Relaxed structures from a DFT study of these cases:
- an O vacancy with 2 N in place of 2 O beside it near the interface of amorphous Al2O3 on amorphous SiO2
- an O vacancy near the interface of amorphous Al2O3 on amorphous SiO2

They can include metastable forms and reference structures, such as a clean host or a free molecule. Learned potentials proposed many of the starting structures, and made any amorphous part.

A periodic cell (Al52N2O145Si35, charge -2), relaxed in r2SCAN:
234
Lattice="11 0 0 0 11 0 0 0 24.3453" pbc="T T T"
Al 2.332 8.729 0.033
Al 2.511 2.889 0.122
Al 5.345 0.968 0.161
Si 7.109 7.389 0.189
O 1.028 1.968 0.336
O 2.975 6.126 0.27
O 4.157 8.658 0.272
Si 8.879 5.144 0.403
O 4.089 2.153 0.501
Al 5.979 4.777 0.559
O 2.51 10.399 0.659
Al 0.971 0.256 0.819
Al 10.504 2.808 0.851
O 7.628 4.341 1.117
O 6.054 6.522 1.127
O 9.415 1.542 1.156
Al 9.811 7.767 1.223
O 8.045 8.323 1.177
O 9.508 6.043 1.634
O 1.822 8.039 1.588
O 5.174 0.182 1.758
O 2.595 3.618 1.759
Al 4.135 9.749 1.788
Al 2.34 6.357 1.88
O 5.388 4.119 2.055
Al 4.146 2.93 2.185
O 10.875 3.535 2.41
O 0.643 10.883 2.53
Al 8.492 1.29 2.564
O 5.604 8.575 2.635
O 10.475 8.556 2.581
Al 5.36 6.794 2.839
Al 7.324 9.124 2.753
O 7.5 10.848 2.777
O 1.145 5.544 2.865
Al 1.262 9.192 2.87
O 7.053 2.294 3.029
Al 7.084 4.134 2.997
Al 10.265 5.138 2.998
Al 1.493 3.702 3.176
O 3.624 6.508 3.157
O 3.069 9.787 3.19
Al 5.911 0.899 3.304
O 4.399 2 3.647
O 8.696 4.4 3.684
O 1.606 2.04 3.939
O 6.284 5.667 3.872
Al 0.293 0.888 3.958
O 9.575 1.374 3.96
O 8.214 8.269 3.959
O 10.159 6.241 4.337
Al 10.152 7.974 4.29
O 2.757 4.106 4.383
O 0.974 8.493 4.462
O 5.506 10.703 4.571
Al 3.818 10.245 4.71
Al 2.99 5.791 4.761
Al 3.12 2.367 5.008
Al 9.119 5.142 5.39
O 0.28 10.864 5.425
Al 9.295 2.317 5.463
O 10.726 3.34 5.479
O 3.003 0.539 5.58
O 3.52 8.755 5.625
Al 7.862 8.175 5.733
O 4.359 5.748 5.805
Al 6.181 5.928 5.763
O 7.944 6.358 5.911
Al 1.814 8.31 5.96
O 9.776 8.448 6.002
O 7.916 9.991 6.012
O 6.619 1.671 6.059
O 8.306 3.63 6.119
O 1.898 6.561 6.066
Al 6.485 10.985 6.105
O 6.067 7.726 6.161
Al 9.662 10.302 6.404
Al 1.608 0.132 6.569
O 9.474 1.105 6.699
O 3.447 3.015 6.684
O 10.241 5.49 6.784
Al 4.699 8.525 6.918
O 6.007 4.548 7.007
Al 6.949 3.037 7.084
Al 10.788 3.885 7.146
O 5.522 10.053 7.181
Al 4.236 4.608 7.269
O 1.69 9.496 7.335
O 1.295 1.438 7.664
O 1.399 4.221 7.724
Al 1.69 5.936 7.772
Al 9.654 6.697 7.899
O 10.167 10.341 8.13
Al 10.551 1.137 8.265
Al 2.424 2.848 8.298
O 3.388 5.959 8.286
O 10.035 2.923 8.404
O 0.38 6.947 8.498
O 3.997 8.799 8.538
O 8.77 8.161 8.609
O 8.446 5.702 8.706
O 6.662 2.592 8.768
O 4.032 3.739 8.981
Al 2.432 9.435 9.014
Al 5.716 9.737 8.96
O 7.325 10.524 9.127
Al 8.932 9.794 9.314
Al 7.648 7.028 9.414
O 5.023 0.277 9.56
Al 5.666 3.676 9.738
O 6.193 8.048 9.655
O 2.451 10.917 9.929
O 1.861 2.79 10.005
Al 6.688 1.059 10.09
Al 9.639 2.665 10.104
Al 3.601 5.374 10.113
N 10.797 1.107 10.155
O 5.55 5.361 10.264
O 1.69 5.499 10.271
Al 0.658 6.93 10.257
O 1.861 8.273 10.306
N 8.337 1.554 10.739
Al 1.532 1.248 10.815
Al 4.098 10.949 11.027
Si 9.518 0.345 11.086
O 5.775 2.62 11.141
O 10.183 4.045 11.079
O 3.961 6.913 11.104
O 7.723 6.771 11.164
Al 5.8 7.024 11.185
O 10.279 7.368 11.171
Al 1.387 3.985 11.357
Si 2.936 8.071 11.596
O 5.858 0.088 11.748
O 3.29 4.225 11.701
O 3.728 9.407 11.78
O 3.106 1.051 12.016
Si 9.018 7.083 12.123
O 7.725 4.055 12.159
O 0.923 2.286 12.334
Si 6.486 3.115 12.53
Si 9.303 4.278 12.461
O 10.025 0.51 12.683
O 0.955 4.979 12.767
O 2.027 7.469 12.785
O 5.965 7.834 12.757
O 9.346 5.783 13.033
O 8.567 8.269 13.125
Si 6.142 0.366 13.304
Si 10.675 1.859 13.319
Si 3.788 4.141 13.254
O 5.409 4.085 13.301
O 6.866 1.826 13.448
O 9.72 3.149 13.519
Si 3.307 1.202 13.63
Si 1.731 6.072 13.605
Si 7.055 8.51 13.715
O 3.249 2.781 13.993
O 6.926 10.123 13.965
O 4.714 0.545 14.063
O 3.175 5.424 14.066
O 2.224 0.316 14.443
O 0.787 6.537 14.828
O 0.009 1.529 14.873
O 6.99 7.843 15.205
Si 1.11 0.604 15.564
Si 0.02 6.564 16.215
O 0.491 10.245 16.153
O 9.853 5.45 16.437
O 10.316 8.001 16.492
O 1.777 1.373 16.802
Si 6.875 7.9 16.795
O 1.144 6.335 17.347
O 5.417 7.357 17.258
Si 10.746 9.351 17.258
O 7.14 9.464 17.274
O 7.815 6.765 17.48
O 8.152 1.262 17.569
O 1.74 3.784 17.708
Si 8.86 5.567 17.723
O 8.194 4.071 17.95
O 3.209 8.369 17.947
O 9.511 10.11 17.951
Si 8.004 10.652 18.011
Si 1.875 2.243 18.122
Si 1.876 5.278 18.29
O 3.435 5.73 18.292
Si 4.234 7.156 18.303
O 0.69 8.983 18.511
Si 8.023 2.573 18.577
O 3.319 1.978 18.814
O 9.741 6.107 18.986
Si 2.192 8.989 19.035
O 0.775 1.75 19.234
O 6.554 2.323 19.255
O 2.614 10.497 19.355
O 7.332 10.794 19.495
O 1.112 5.255 19.733
O 9.086 2.469 19.825
Si 3.356 0.799 19.925
O 4.736 7.278 19.856
Si 6.381 0.953 20.133
O 4.869 0.422 20.198
Si 10.663 5.772 20.279
O 2.322 8.047 20.345
Si 0.846 1.45 20.843
O 9.716 4.734 21.07
Si 3.67 7.509 21.07
O 2.442 1.303 21.195
Si 9.579 3.162 21.222
O 0.067 0.142 21.359
O 10.967 6.874 21.385
O 6.714 1.245 21.649
O 0.075 2.649 21.597
O 3.411 6.202 21.959
O 4.277 8.698 21.978
O 9.95 9.03 22.154
O 8.534 2.87 22.413
Si 0.017 7.894 22.624
Si 10.196 10.55 22.61
O 8.789 0.298 22.822
Si 7.741 1.521 22.848
O 1.537 8.371 22.915
O 2.558 3.985 23.167
Si 3.483 5.295 23.305
Si 5.045 9.135 23.298
O 6.435 8.302 23.423
O 5.187 10.698 23.367
O 5.037 4.84 23.505
O 8.013 6.219 23.838
O 10.96 10.484 24.019
O 10.479 7.377 24.051
O 6.858 1.738 24.171
O 10 4.172 24.214

A periodic cell (Al52N2O145Si35, charge +2, net moment 2 μB), relaxed in r2SCAN:
234
Lattice="11 0 0 0 11 0 0 0 24.3453" pbc="T T T"
Al 2.412 8.38 0.01
Al 5.378 1.014 0.121
Al 2.541 2.933 0.114
O 2.897 6.357 0.171
Si 7.144 7.432 0.235
O 1.094 1.973 0.356
Si 8.942 5.178 0.395
O 4.215 8.699 0.351
O 4.105 2.179 0.512
Al 6.046 4.829 0.56
O 2.395 10.287 0.559
Al 0.908 0.227 0.693
Al 10.567 2.837 0.809
O 9.492 1.565 1.144
O 7.699 4.364 1.137
O 6.093 6.556 1.175
Al 9.871 7.782 1.192
O 8.105 8.313 1.257
O 9.578 6.058 1.647
Al 3.845 10.033 1.557
O 5.155 0.199 1.736
O 2.679 3.758 1.748
O 1.857 7.984 1.666
Al 2.41 6.31 1.906
O 5.485 4.127 2.068
Al 4.208 2.979 2.163
O 10.966 3.57 2.381
Al 8.533 1.275 2.502
O 0.657 10.878 2.452
O 10.5 8.571 2.573
Al 7.428 9.115 2.812
Al 1.274 9.202 2.818
O 7.514 10.855 2.752
Al 5.462 6.775 2.897
Al 7.169 4.112 2.97
Al 10.357 5.167 2.983
O 1.231 5.567 3.006
O 5.842 8.456 3.006
O 7.131 2.279 3.107
O 3.094 9.874 3.143
Al 5.963 0.875 3.232
Al 1.563 3.71 3.176
O 3.716 6.449 3.159
O 4.465 2.01 3.621
O 8.802 4.351 3.697
Al 0.367 0.905 3.836
O 9.634 1.336 3.915
O 1.7 2.021 3.884
O 6.401 5.618 3.939
O 8.396 8.56 4.171
O 10.123 6.311 4.306
Al 10.205 8.037 4.285
O 2.821 4.084 4.42
O 0.985 8.56 4.462
Al 3.907 10.274 4.633
Al 3.026 5.784 4.733
O 5.61 10.837 4.689
Al 3.204 2.36 4.961
Al 9.405 2.413 5.3
Al 9.135 5.191 5.32
O 10.869 3.356 5.368
O 0.353 10.918 5.378
O 3.089 0.548 5.579
O 3.552 8.809 5.588
Al 6.216 5.947 5.745
O 4.388 5.779 5.834
Al 7.894 8.197 5.837
Al 1.856 8.345 5.924
O 8.028 6.396 6.032
O 8.36 3.638 6.056
O 1.966 6.606 6.101
O 9.887 8.433 6.148
O 6.122 7.74 6.169
Al 6.426 0.046 6.273
Al 9.856 10.424 6.3
Al 1.679 0.185 6.532
O 7.983 10.031 6.495
O 9.544 1.217 6.612
O 3.512 2.984 6.679
O 10.288 5.475 6.718
O 6.551 1.644 6.76
Al 4.691 8.471 6.862
Al 10.968 3.918 6.992
O 6.073 4.61 7.028
Al 7.101 3.191 7.164
Al 4.298 4.581 7.251
O 1.657 9.545 7.309
O 5.542 9.965 7.285
Al 9.762 6.889 7.596
O 1.268 1.454 7.667
O 1.511 4.239 7.692
Al 1.779 5.966 7.798
Al 10.489 1.311 8.227
Al 2.498 2.823 8.241
O 10.047 10.485 8.154
O 10.092 3.091 8.346
O 3.47 5.874 8.346
O 8.573 8.119 8.345
Al 8.433 9.853 8.336
O 0.403 6.997 8.434
O 3.912 8.701 8.493
O 8.728 5.742 8.788
O 7.351 3.334 8.979
O 4.197 3.615 8.974
Al 2.349 9.364 8.979
Al 5.527 9.553 9.021
Al 8.977 4.075 9.325
Al 7.678 7.03 9.401
O 7.197 10.434 9.358
O 6.143 7.936 9.644
O 4.878 0.038 9.75
Al 5.785 3.679 9.808
O 1.846 2.709 9.938
O 2.354 10.804 9.996
Al 3.634 5.336 10.133
N 10.783 0.902 10.156
O 1.637 5.463 10.194
Al 0.592 6.91 10.216
O 1.829 8.212 10.28
O 5.544 5.299 10.399
Al 6.401 0.634 10.536
Al 1.604 1.216 10.839
O 9.763 4.101 10.892
N 8.133 1.034 11.072
O 5.833 2.41 11.071
O 7.699 6.729 11.123
O 3.924 6.867 11.132
O 10.192 7.41 11.086
Al 5.783 6.962 11.245
Al 3.891 10.742 11.191
Al 1.416 3.966 11.259
Si 9.69 0.722 11.408
Si 2.814 7.944 11.628
O 3.232 4.151 11.657
O 3.536 9.278 11.999
O 5.632 10.904 11.982
O 3.006 0.975 12.096
Si 8.976 7.113 12.101
O 0.812 2.322 12.184
O 7.55 3.971 12.196
Si 9.132 4.303 12.383
Si 6.361 2.984 12.573
O 0.806 4.855 12.659
O 1.794 7.301 12.674
O 5.966 7.769 12.798
O 10.12 0.627 12.927
O 9.234 5.789 12.983
O 8.517 8.334 13.047
O 5.235 3.877 13.297
Si 3.624 4.058 13.258
O 6.812 1.683 13.432
O 9.644 3.198 13.425
Si 5.997 0.259 13.529
Si 10.777 2.083 13.46
Si 1.527 5.952 13.576
Si 3.159 1.141 13.742
Si 7.039 8.433 13.8
O 3.009 2.732 13.979
O 3.006 5.354 14.003
O 6.825 10.038 14.112
O 4.587 0.581 14.238
O 2.035 0.254 14.461
O 0.59 6.418 14.766
O 0.174 1.87 14.98
O 7.09 7.749 15.25
Si 1.044 0.681 15.687
Si 10.937 6.554 16.23
O 0.165 10.455 16.186
O 9.754 5.468 16.447
O 10.325 8.041 16.438
O 1.897 1.314 16.865
Si 6.865 7.869 16.857
O 5.378 7.326 17.183
O 1.125 6.304 17.275
O 7.08 9.446 17.299
Si 10.656 9.374 17.294
O 8.143 1.2 17.629
O 1.75 3.767 17.646
O 7.772 6.75 17.587
Si 8.812 5.535 17.78
O 3.205 8.376 17.902
O 8.175 4.028 17.977
O 9.417 9.978 18.107
Si 7.941 10.606 18.11
Si 1.907 2.261 18.167
Si 1.868 5.264 18.244
O 3.417 5.736 18.253
Si 4.216 7.157 18.264
O 0.72 9.021 18.433
Si 7.994 2.534 18.621
O 3.323 2.044 18.916
O 9.749 6.077 18.991
Si 2.212 9.03 18.99
O 0.757 1.773 19.222
O 6.507 2.298 19.257
O 2.62 10.547 19.267
O 7.26 10.778 19.581
O 1.118 5.227 19.689
O 4.74 7.307 19.809
O 9.041 2.439 19.88
Si 3.33 0.804 19.966
Si 6.322 0.968 20.189
O 4.824 0.407 20.288
Si 10.682 5.738 20.273
O 2.351 8.128 20.331
Si 0.791 1.41 20.823
Si 3.69 7.54 21.03
O 9.74 4.713 21.084
O 2.369 1.23 21.227
O 10.957 0.103 21.251
Si 9.579 3.146 21.251
O 0.017 6.845 21.363
O 0.063 2.601 21.628
O 6.624 1.374 21.697
O 3.409 6.209 21.891
O 4.317 8.639 22.039
O 9.91 8.97 22.121
O 8.566 2.868 22.48
Si 10.102 10.514 22.511
Si 0.022 7.879 22.584
O 8.679 0.239 22.722
Si 7.731 1.532 22.843
O 1.527 8.372 22.903
O 2.52 4.085 23.221
Si 3.46 5.38 23.269
Si 5.07 9.159 23.332
O 5.121 10.731 23.378
O 6.493 8.391 23.503
O 4.987 4.924 23.596
O 8.018 6.242 23.875
O 10.841 10.525 23.935
O 10.502 7.346 24.028
O 6.918 1.731 24.23
O 10.064 4.214 24.206

A periodic cell (Al52N2O145Si35), relaxed in r2SCAN:
234
Lattice="11 0 0 0 11 0 0 0 24.3453" pbc="T T T"
Al 2.417 8.482 0.032
Al 2.538 2.93 0.132
Al 5.355 0.971 0.164
O 2.896 6.285 0.185
Si 7.146 7.385 0.194
O 4.242 8.61 0.293
O 1.102 1.96 0.395
Si 8.941 5.142 0.407
O 4.081 2.143 0.53
Al 6.031 4.771 0.549
O 2.542 10.26 0.653
Al 1.053 0.207 0.754
Al 10.555 2.797 0.855
O 7.685 4.34 1.126
O 6.088 6.513 1.128
O 9.429 1.569 1.164
Al 9.843 7.776 1.208
O 8.069 8.3 1.217
O 9.577 6.045 1.642
O 1.839 7.983 1.645
Al 4.068 9.794 1.722
O 5.179 0.179 1.773
O 2.667 3.742 1.757
Al 2.367 6.301 1.888
O 5.463 4.082 2.049
Al 4.183 2.941 2.19
O 10.941 3.554 2.412
O 0.694 10.866 2.481
Al 8.518 1.267 2.555
O 10.475 8.577 2.578
O 5.635 8.56 2.697
Al 5.386 6.798 2.819
Al 7.331 9.105 2.767
O 7.511 10.836 2.794
Al 1.302 9.187 2.854
Al 7.135 4.113 2.974
Al 10.319 5.154 3.012
O 1.204 5.557 2.994
O 7.106 2.272 3.116
O 3.662 6.465 3.135
Al 1.548 3.701 3.185
O 3.11 9.809 3.209
Al 5.944 0.868 3.296
O 4.452 2 3.658
O 8.75 4.395 3.669
Al 0.371 0.889 3.881
O 9.63 1.312 3.943
O 1.696 2.019 3.881
O 6.32 5.669 3.858
O 8.199 8.36 4.067
Al 10.175 8.002 4.261
O 2.795 4.09 4.42
O 10.143 6.266 4.363
O 1.007 8.487 4.447
Al 2.937 5.805 4.733
Al 3.871 10.246 4.72
O 5.587 10.745 4.684
Al 3.175 2.36 4.999
Al 9.384 2.302 5.404
Al 9.099 5.135 5.351
O 0.375 10.903 5.389
O 10.833 3.266 5.454
O 3.068 0.552 5.614
Al 6.146 5.957 5.684
O 3.518 8.779 5.661
O 4.311 5.824 5.798
Al 7.907 8.124 5.824
O 9.827 8.572 5.922
O 8.31 3.567 6.01
O 7.942 6.314 5.971
Al 1.803 8.326 5.965
O 1.867 6.577 6.129
O 6.081 7.73 6.157
Al 9.833 10.364 6.298
Al 6.447 10.965 6.275
O 6.528 1.616 6.536
O 7.933 9.921 6.543
Al 1.657 0.177 6.58
O 9.506 1.103 6.67
O 3.459 3.002 6.698
O 10.181 5.348 6.805
O 5.985 4.578 6.885
Al 4.679 8.451 6.938
Al 6.997 3.158 7.081
Al 10.878 3.78 7.115
Al 4.235 4.613 7.224
O 1.654 9.53 7.346
O 5.522 9.96 7.312
O 1.245 1.447 7.692
O 1.436 4.21 7.74
Al 1.713 5.927 7.836
Al 9.65 6.441 8.009
O 10.068 10.29 8.102
Al 2.448 2.819 8.291
O 3.436 5.934 8.301
O 8.52 7.829 8.324
Al 10.476 1.129 8.384
O 10.006 2.925 8.413
Al 8.503 9.604 8.376
O 0.316 6.875 8.534
O 3.932 8.743 8.566
O 7.09 3.276 8.855
O 4.109 3.7 8.984
O 8.57 5.413 9.007
Al 2.385 9.433 9.015
Al 5.604 9.582 9.062
Al 7.49 6.771 9.413
O 7.322 10.226 9.447
Al 8.781 3.481 9.61
O 6.089 7.886 9.617
O 5.102 0.203 9.669
Al 5.682 3.685 9.821
O 2.547 10.918 9.915
O 1.859 2.733 9.989
Al 3.62 5.383 10.106
N 10.915 0.726 10.18
O 1.704 5.487 10.189
O 5.59 5.373 10.315
Al 0.635 6.917 10.295
O 1.836 8.265 10.307
Al 6.697 0.734 10.417
N 8.28 1.657 10.433
Al 1.566 1.198 10.827
O 9.853 4.051 10.982
Si 9.623 1.026 11.101
O 10.211 7.452 11.093
Al 4.051 10.919 11.069
O 5.786 2.552 11.168
O 7.671 6.812 11.158
O 3.932 6.882 11.155
Al 1.429 3.968 11.293
Al 5.768 7.039 11.269
Si 2.899 8.054 11.606
O 3.27 4.2 11.684
O 3.737 9.366 11.786
O 5.866 0.027 11.897
O 3.055 1.009 12.06
Si 8.975 7.188 12.085
O 7.626 4.055 12.25
O 0.876 2.377 12.291
Si 9.213 4.381 12.446
Si 6.399 3.101 12.605
O 0.858 5.061 12.579
O 9.798 0.909 12.704
O 1.947 7.487 12.77
O 5.95 7.86 12.818
O 9.266 5.893 12.993
O 8.525 8.407 13.044
O 5.301 4.048 13.342
Si 3.684 4.122 13.27
Si 10.682 2.11 13.399
Si 6.094 0.358 13.469
O 6.825 1.819 13.51
O 9.778 3.417 13.596
Si 1.6 6.076 13.556
Si 3.222 1.18 13.687
Si 7.054 8.526 13.781
O 3.13 2.766 13.994
O 3.024 5.397 14.031
O 4.64 0.563 14.139
O 6.872 10.124 14.121
O 2.119 0.29 14.447
O 0.633 6.495 14.759
O 0.033 1.669 14.898
O 7.092 7.806 15.229
Si 1.047 0.643 15.609
Si 10.952 6.564 16.203
O 0.315 10.336 16.157
O 9.785 5.46 16.442
O 10.29 8.02 16.472
O 1.796 1.363 16.818
Si 6.878 7.894 16.825
O 5.392 7.36 17.186
O 1.13 6.327 17.27
Si 10.69 9.358 17.281
O 7.111 9.463 17.29
O 8.146 1.24 17.614
O 7.78 6.761 17.55
O 1.732 3.794 17.666
Si 8.827 5.556 17.758
O 3.209 8.392 17.914
O 8.174 4.057 17.974
O 9.463 10.053 18.045
Si 1.87 2.268 18.131
Si 7.969 10.636 18.07
Si 1.865 5.292 18.244
O 3.421 5.75 18.24
Si 4.225 7.17 18.258
O 0.704 8.989 18.469
Si 8.004 2.563 18.613
O 3.306 2.018 18.841
O 9.74 6.099 18.991
Si 2.202 9.019 19.007
O 0.749 1.794 19.225
O 6.527 2.317 19.271
O 2.602 10.537 19.301
O 7.281 10.786 19.542
O 1.119 5.28 19.695
O 4.746 7.292 19.806
Si 3.33 0.818 19.933
O 9.058 2.473 19.867
O 4.833 0.438 20.247
Si 6.345 0.964 20.17
Si 10.676 5.779 20.276
O 2.351 8.099 20.332
Si 0.806 1.448 20.826
Si 3.698 7.528 21.032
O 9.748 4.741 21.089
O 2.396 1.29 21.198
O 0.004 0.132 21.281
Si 9.571 3.174 21.252
O 10.989 6.894 21.367
O 0.055 2.628 21.631
O 6.68 1.291 21.683
O 3.426 6.208 21.908
O 4.329 8.668 21.987
O 9.938 9.029 22.171
O 8.524 2.904 22.453
Si 0.032 7.908 22.61
Si 10.175 10.566 22.572
O 8.767 0.311 22.814
Si 7.735 1.546 22.862
O 1.55 8.377 22.913
O 2.534 4.045 23.2
Si 3.464 5.351 23.278
Si 5.093 9.12 23.303
O 6.502 8.315 23.427
O 5.196 10.686 23.395
O 4.996 4.881 23.565
O 8.053 6.21 23.855
O 10.508 7.375 24.045
O 10.976 10.556 23.96
O 6.862 1.757 24.203
O 10.066 4.172 24.228

A periodic cell (Al52N2O145Si35, charge -1, net moment 1 μB), relaxed in r2SCAN:
234
Lattice="11 0 0 0 11 0 0 0 24.3453" pbc="T T T"
Al 2.344 8.697 0.018
Al 5.356 0.968 0.147
Al 2.523 2.893 0.111
Si 7.121 7.38 0.18
O 1.048 1.965 0.345
O 2.975 6.14 0.251
O 4.169 8.65 0.259
Si 8.896 5.136 0.401
O 4.097 2.15 0.495
Al 5.997 4.769 0.553
O 2.518 10.377 0.66
Al 0.983 0.249 0.81
Al 10.52 2.8 0.852
O 7.647 4.334 1.123
O 6.07 6.514 1.125
O 9.436 1.534 1.167
Al 9.826 7.759 1.206
O 8.06 8.312 1.169
O 9.52 6.037 1.636
O 1.833 8.03 1.588
O 5.173 0.18 1.749
O 2.617 3.634 1.751
Al 4.107 9.767 1.75
Al 2.353 6.348 1.869
O 5.408 4.114 2.057
Al 4.162 2.927 2.172
O 10.887 3.529 2.418
O 0.649 10.882 2.527
Al 8.499 1.276 2.56
O 10.485 8.548 2.57
O 5.619 8.567 2.643
Al 7.333 9.111 2.735
Al 5.376 6.792 2.831
O 7.5 10.837 2.773
O 1.161 5.544 2.875
Al 1.268 9.191 2.855
O 7.066 2.284 3.038
Al 7.097 4.123 2.988
Al 10.281 5.136 2.994
O 3.64 6.498 3.15
Al 1.513 3.7 3.163
O 3.075 9.79 3.182
Al 5.919 0.887 3.282
O 4.41 1.998 3.641
O 8.707 4.388 3.7
Al 0.299 0.901 3.945
O 1.628 2.034 3.922
O 6.302 5.668 3.882
O 9.568 1.347 3.972
O 8.228 8.274 3.96
O 10.158 6.239 4.337
Al 10.163 7.972 4.274
O 2.764 4.102 4.388
O 0.981 8.504 4.456
O 5.518 10.715 4.584
Al 2.998 5.79 4.743
Al 3.826 10.256 4.687
Al 3.133 2.37 4.995
Al 9.108 5.148 5.377
O 0.291 10.876 5.426
Al 9.288 2.298 5.466
O 10.758 3.258 5.496
O 3.022 0.546 5.582
O 3.533 8.78 5.631
Al 7.871 8.181 5.723
O 4.361 5.747 5.806
Al 6.181 5.934 5.758
Al 1.828 8.316 5.945
O 7.957 6.365 5.952
O 9.793 8.45 5.995
O 7.936 9.993 6.034
O 6.653 1.672 6.098
O 8.334 3.631 6.148
O 1.905 6.567 6.054
O 6.074 7.734 6.148
Al 6.499 10.989 6.098
Al 9.695 10.3 6.36
Al 1.628 0.137 6.557
O 9.476 1.088 6.721
O 3.444 3.013 6.69
O 10.253 5.463 6.764
Al 4.721 8.549 6.909
O 6.008 4.553 7.024
Al 6.962 3.05 7.103
Al 10.794 3.86 7.128
O 5.586 10.05 7.219
Al 4.23 4.609 7.261
O 1.688 9.501 7.33
O 1.296 1.416 7.686
O 1.39 4.214 7.733
Al 1.673 5.934 7.746
Al 9.637 6.66 7.868
O 10.171 10.323 8.131
Al 10.557 1.129 8.25
Al 2.421 2.847 8.296
O 3.369 5.952 8.286
O 10.048 2.901 8.414
O 0.356 6.938 8.482
O 4.004 8.816 8.531
O 8.724 8.124 8.576
O 8.466 5.662 8.727
O 6.685 2.605 8.801
O 4.019 3.734 8.994
Al 2.431 9.437 9.001
Al 5.699 9.718 8.989
Al 8.888 9.762 9.166
O 7.328 10.504 9.264
Al 7.613 6.972 9.403
O 5.013 0.27 9.576
Al 5.656 3.687 9.741
O 6.182 8.031 9.652
O 2.439 10.912 9.938
O 1.816 2.777 10.003
Al 9.566 2.72 10.072
Al 3.584 5.381 10.102
N 10.776 1.045 10.171
Al 6.624 1.07 10.163
Al 0.64 6.938 10.238
O 5.55 5.37 10.256
O 1.668 5.503 10.275
O 1.854 8.273 10.285
Al 1.543 1.241 10.837
N 8.303 1.572 10.772
Al 4.073 10.941 11.04
O 10.135 4.04 11.079
O 3.948 6.908 11.105
O 10.249 7.433 11.127
Si 9.525 0.501 11.19
O 5.772 2.632 11.154
O 7.708 6.765 11.156
Al 5.786 7.028 11.195
Al 1.39 3.994 11.352
Si 2.916 8.064 11.588
O 3.273 4.221 11.695
O 5.838 0.116 11.766
O 3.717 9.396 11.779
O 3.083 1.048 12.024
Si 9.004 7.115 12.099
O 7.713 4.06 12.186
O 0.897 2.289 12.332
Si 9.29 4.309 12.477
Si 6.46 3.137 12.559
O 9.998 0.563 12.759
O 0.923 4.971 12.758
O 1.983 7.463 12.755
O 5.959 7.845 12.757
O 9.347 5.824 13.01
O 8.551 8.323 13.071
Si 6.115 0.382 13.333
O 5.38 4.108 13.307
Si 3.757 4.153 13.257
Si 10.692 1.922 13.386
O 6.841 1.842 13.466
O 9.719 3.196 13.548
Si 3.277 1.207 13.645
Si 1.689 6.076 13.599
Si 7.048 8.523 13.718
O 3.222 2.789 13.987
O 6.909 10.137 13.967
O 4.684 0.552 14.077
O 3.138 5.437 14.054
O 2.183 0.321 14.434
O 0.743 6.549 14.808
O 0.035 1.595 14.925
O 7.023 7.847 15.197
Si 1.11 0.615 15.601
Si 0.002 6.566 16.216
O 0.442 10.27 16.154
O 9.835 5.451 16.426
O 10.31 8.006 16.495
O 1.826 1.349 16.824
Si 6.88 7.9 16.794
O 5.412 7.358 17.222
O 1.145 6.321 17.319
Si 10.734 9.353 17.273
O 7.141 9.463 17.268
O 7.809 6.76 17.481
O 8.152 1.253 17.577
O 1.747 3.773 17.696
Si 8.851 5.557 17.723
O 8.187 4.062 17.945
O 3.214 8.371 17.931
O 9.502 10.095 17.984
Si 7.997 10.646 18.027
Si 1.892 2.241 18.14
Si 1.881 5.272 18.273
O 3.438 5.729 18.265
Si 4.237 7.155 18.28
O 0.703 8.986 18.502
Si 8.02 2.567 18.584
O 3.329 1.99 18.847
O 9.743 6.094 18.976
Si 2.206 8.993 19.027
O 0.78 1.746 19.236
O 6.55 2.316 19.259
O 2.625 10.501 19.344
O 7.32 10.786 19.505
O 1.119 5.255 19.715
O 9.084 2.471 19.83
O 4.748 7.272 19.831
Si 3.358 0.795 19.943
Si 6.378 0.951 20.145
O 4.868 0.418 20.227
Si 10.671 5.768 20.268
O 2.339 8.047 20.334
Si 0.84 1.435 20.845
O 9.734 4.732 21.072
Si 3.689 7.505 21.051
O 2.433 1.283 21.21
Si 9.584 3.162 21.225
O 0.056 0.126 21.348
O 10.975 6.883 21.362
O 0.075 2.634 21.604
O 6.72 1.253 21.659
O 3.431 6.2 21.945
O 4.297 8.692 21.962
O 9.938 9.02 22.17
O 8.541 2.878 22.422
Si 0.02 7.887 22.612
Si 10.194 10.543 22.61
O 8.794 0.301 22.833
Si 7.751 1.527 22.853
O 1.538 8.371 22.902
O 2.564 3.99 23.159
Si 3.492 5.297 23.293
Si 5.059 9.128 23.285
O 6.449 8.293 23.416
O 5.199 10.691 23.365
O 5.042 4.836 23.511
O 8.023 6.204 23.836
O 10.497 7.35 24.041
O 10.97 10.482 24.014
O 6.87 1.742 24.181
O 10.02 4.166 24.22
